Simulation summary

C2GeSi9 in P3m1 by HSE12 -> density of electronic states g(E) within roughly 0.4 eV on either side of the Fermi level 0.026 states/eV per atom
orthorhombic Ti-Al-Mo-Ni compound TiAlMoNi in Cmm2, No. 35 by SG4 -> density of electronic states g(E) within roughly 0.4 eV on either side of the Fermi level 0.866 states/eV per atom
Ti2TaMo3 in Pm by PBEsol -> density of electronic states g(E) within roughly 0.4 eV on either side of the Fermi level 0.916 states/eV per atom, maximum zone-centre vibrational frequency of the computational cell 282.7 cm^-1
tetragonal Zr-Ti-Zn-Ag compound Zr6Ti4ZnAg in I4/mmm, No. 139 by HISS -> density of electronic states g(E) within roughly 0.4 eV on either side of the Fermi level 0.793 states/eV per atom
orthorhombic Hf-Nb-Mo compound HfNb2Mo in Cmmm, No. 65 by rev-vdW-DF2 -> density of electronic states g(E) within roughly 0.4 eV on either side of the Fermi level 1.153 states/eV per atom
triclinic silver germanide (Ag2Ge) in P-1, No. 2 by PBEsol -> density of electronic states g(E) within roughly 0.4 eV on either side of the Fermi level 0.337 states/eV per atom, maximum zone-centre vibrational frequency of the computational cell 155.4 cm^-1
orthorhombic ruthenium germanide (Ru2Ge) in Immm, No. 71 by r2SCAN+SOC -> density of electronic states g(E) within roughly 0.4 eV on either side of the Fermi level 0.923 states/eV per atom
hexagonal molybdenum tungsten hydride (Mo5WH6) in P-62m, No. 189 by LDA -> density of electronic states g(E) within roughly 0.4 eV on either side of the Fermi level 0.468 states/eV per atom
PdPtAl4 in P4/mmm by HSE06 (remark: doubtful) -> density of electronic states g(E) within roughly 0.4 eV on either side of the Fermi level 0.340 states/eV per atom
AlTlBiAsTe4 in P2/m by LDA -> density of electronic states g(E) within roughly 0.4 eV on either side of the Fermi level 0.310 states/eV per atom, polycrystalline shear modulus in the Voigt-Reuss-Hill approximation 27.76 GPa, VRH-averaged elastic modulus E 69.12 GPa, maximum zone-centre vibrational frequency of the computational cell 155.9 cm^-1, Poisson's ratio from the Hill-averaged bulk and shear moduli 0.245, longitudinal sound velocity v_l (polycrystalline) 3.340 km s⁻¹
triclinic S3 Se3 V1 Zr2 in P1, No. 1 by r²SCAN -> density of electronic states g(E) within roughly 0.4 eV on either side of the Fermi level 0.308 states/eV per atom, spin polarization ratio near the Fermi energy 77.90 %, highest spin magnetic moment among all atomic sites 1.174 Bohr magnetons
trigonal Al3 As4 N2 Sb3 in P3m1, No. 156 by r²SCAN -> density of electronic states g(E) within roughly 0.4 eV on either side of the Fermi level 0.327 states/eV per atom
tetragonal Ta-Nb-Pt-Al compound TaNbPt4Al6 in I4/mmm, No. 139 by rev-vdW-DF2 -> density of electronic states g(E) within roughly 0.4 eV on either side of the Fermi level 0.346 states/eV per atom
monoclinic Ti-Ta-W-Al compound Ti4TaWAl6 in C2/m, No. 12 by HSE06 -> density of electronic states g(E) within roughly 0.4 eV on either side of the Fermi level 0.496 states/eV per atom
Mn2PtNi9 in P-3m1 by r²SCAN -> density of electronic states g(E) within roughly 0.4 eV on either side of the Fermi level 0.799 states/eV per atom, spin polarization ratio near the Fermi energy -56.07 %, maximum zone-centre vibrational frequency of the computational cell 278.1 cm^-1, highest spin magnetic moment among all atomic sites 3.728 Bohr magnetons, enthalpy of mixing ΔH_mix from the Pm-3m end members MnNi3 and PtNi3 15.00 meV atom⁻¹
tetragonal tungsten aluminum boride (W8Al3B) in P422, No. 89 by BLYP -> density of electronic states g(E) within roughly 0.4 eV on either side of the Fermi level 0.660 states/eV per atom
LaPd2Au2Ag in Imm2 by PBEsol -> density of electronic states g(E) within roughly 0.4 eV on either side of the Fermi level 0.255 states/eV per atom, maximum zone-centre vibrational frequency of the computational cell 252.2 cm^-1
monoclinic Ta-Nb-Os-Rh compound Ta2NbOs3Rh6 in C2/m, No. 12 by HSE06 -> density of electronic states g(E) within roughly 0.4 eV on either side of the Fermi level 0.490 states/eV per atom, enthalpy of mixing ΔH_mix from the P4/mmm end members TaOsRh2 and NbOsRh2 -0.010 meV atom⁻¹
orthorhombic yttrium carbide (YC2) in Fmmm, No. 69 by vdW-DF2 -> density of electronic states g(E) within roughly 0.4 eV on either side of the Fermi level 0.271 states/eV per atom
monoclinic S1 Te5 Ti2 in Pm, No. 6 by LDA -> density of electronic states g(E) within roughly 0.4 eV on either side of the Fermi level 0.348 states/eV per atom
Sn2Si2Ge3C in Cmm2 by HSE12s -> density of electronic states g(E) within roughly 0.4 eV on either side of the Fermi level 0.091 states/eV per atom, maximum zone-centre vibrational frequency of the computational cell 575.2 cm^-1
Sc6SbAs3Se2 in C2 by vdW-DF2 -> density of electronic states g(E) within roughly 0.4 eV on either side of the Fermi level 0.477 states/eV per atom
orthorhombic platinum silver boride (Pt2AgB) in Cmmm, No. 65 by MS-PBEl -> density of electronic states g(E) within roughly 0.4 eV on either side of the Fermi level 0.353 states/eV per atom
orthorhombic Ag-Zn-In compound Ag2ZnIn in Fmmm, No. 69 by OFR2 -> density of electronic states g(E) within roughly 0.4 eV on either side of the Fermi level 0.283 states/eV per atom